DFT results

hexagonal Ti2AlN (No. 194), cleavage along the (10-10) plane, MAX-phase structure, a corrugated cut whose sides interlock by 0.86 Å, with Al outermost on both sides by RPBE on rescaled r2SCAN geometries (remark: not checked against measurements; this cut was chosen for its relaxed work, and a flat one may break fewer bonds) → unrelaxed work of separation (both surfaces combined) 3.38 J/m^2, rigid-block cohesive strength estimated at the separation of maximum traction in r2SCAN 26.3 GPa